Task: estimate the DFT (PBEsol) result for Ag₂CaGeSi [I4mm] (remark: without LO-TO splitting).
Answer: top optical phonon 374 cm⁻¹